Computed values

trigonal BaInO6I (space group P312, trigonal) was studied in GGA-PBEsol, where its mean electron effective mass equals 0.52 m_e. Within LDA, ScPtNiGa (space group P-6m2) is found to have a density of states within about 0.2 eV of the Fermi level of 0.645 states/eV per atom. orthorhombic ZnSn2O5 (space group Cmcm, orthorhombic) was studied in HSE06, where its lattice constant a equals 3.926 Å, its lattice constant b equals 10.32 Å, its lattice constant c equals 10.30 Å, its density equals 6.098 g/cm³ and its mean distance to the nearest neighbour equals 2.002 Å. Within optB88-vdW, rhombohedral CsTl2InCl6 (space group R3, rhombohedral) (remark: doubtful: the result may owe much to the strain of another method's geometry) is found to have a calculated smallest direct gap of 3.599 eV. Within GGA-PBEsol, TiVC2 (space group P-6m2) is found to have a density of states within about 0.2 eV of the Fermi level of 0.350 states/eV per atom, a mean Fermi velocity of 4.334 10⁵ m/s, a shear modulus (Hill average) of 82.87 GPa, a Young's modulus (Hill average) of 222.2 GPa and a Poisson's ratio (Hill average) of 0.341. Within rev-vdW-DF2+U, La2Pd3 (space group Immm) is found to have a calculated band gap of 0.00 eV. Within PET-OMat-S+D3(BJ) (machine-learned potential), orthorhombic Ag2GeTe2S (space group Cmc2_1, orthorhombic) (at p = 2 GPa) (remark: without LO-TO splitting) is found to have a highest zone-center phonon frequency of 335 cm-1. trigonal CsRb2At3 (space group P-3m1, trigonal) was studied in HSE06, where its calculated band gap equals 3.93 eV. triclinic ordered CsSbS0.5TeSe0.5 (space group P1, triclinic) was studied in HSE06, where its highest zone-centre vibration of the computed cell equals 347.2 cm⁻¹. Cs2AgRhH6 (space group P-3m1) was studied in r²SCAN, where its formation energy equals -0.31 eV/atom. trigonal Ga6PSb5 (space group P3m1, trigonal) was studied in PET-MAD-S 1.6 (machine-learned potential), where its shear modulus (Hill average) equals 32.54 GPa, its Young's modulus (Hill average) equals 80.87 GPa, its elastic constant C11 equals 97.70 GPa, its elastic constant C12 equals 34.73 GPa, its elastic constant C13 equals 21.85 GPa and its elastic constant C33 equals 119.6 GPa. Within r²SCAN, monoclinic LaY3O8 (space group Cm, monoclinic) is found to have a formation energy of -3.14 eV/atom. Within r2SCAN+D3(BJ), rhombohedral Li2ReCl6 (space group R-3, rhombohedral) is found to have a calculated band gap of 1.76 eV. monoclinic ordered Mg2Ta0.5Nb0.5N3 (space group Cm, monoclinic) (at p = 7.5 GPa) was studied in DD-RSH-CAM, where its calculated band gap equals 3.27 eV. PdAuAgIn (space group I-4m2) was studied in r2SCAN+rVV10, where its formation energy equals -0.30 eV/atom. Within HSE06+BSE, tetragonal Rb2TeO2F4 (space group I4/m, tetragonal) (-0.8% axial strain in the [001] direction) is found to have a binding energy of the lowest direct exciton of 3.180 eV and an energy of the lowest bright exciton of 2.743 eV. tetragonal Cs2AlH5 (space group P4/mmm, tetragonal) was studied in HSE06, where its volume equals 19.8 Å³/atom. When unstrained Y2O3 (Ia-3) is measured, the band gap is 5.6 eV (approximate). Within HSE06, A-type Y2O3 (+1.8% shear deformation between [0001] and [11-20]) is found to have a calculated band gap of 5.74 eV. trigonal SrSn2Te3 (space group P-3m1, trigonal) was studied in PET-OMat-S (machine-learned potential), where its lowest optical phonon at the zone centre (negative if imaginary) equals 33.46 cm⁻¹, its mean lattice thermal conductivity at 300 K equals 0.850 W/(m K), its lattice thermal conductivity across the c axis at 300 K equals 0.894 W/(m K), its lattice thermal conductivity along the c axis at 300 K equals 0.760 W/(m K) and its mean lattice thermal conductivity at 300 K with a single isotope of each element equals 0.852 W/(m K). Within HISS, tetragonal CaIr2SiP (space group I4mm, tetragonal) is found to have a calculated band gap of 0.00 eV. cubic Zn3Al (space group Pm-3m, cubic) was studied in HSE06, where its calculated band gap equals 0.00 eV. orthorhombic GeSi2 (space group Imma, orthorhombic) (-2% isotropic strain within the (001) plane) was studied in GGA-PBEsol, where its lattice constant a equals 3.818 Å, its lattice constant b equals 11.44 Å, its lattice constant c equals 5.584 Å, its density equals 3.507 g/cm³, its mean distance to the nearest neighbour equals 2.348 Å and its shortest distance from Si to its first shell of neighbours equals 2.332 Å. Within rVV10, NiAgC4N4 (space group Cmcm) is found to have a net magnetic moment of 0.10 μB/atom. rhombohedral ordered In0.8Ga0.2As0.6Sb0.4 (space group R3m, rhombohedral) (at p = 6 GPa) was studied in HSE12s, where its volume equals 27.3 Å³/atom.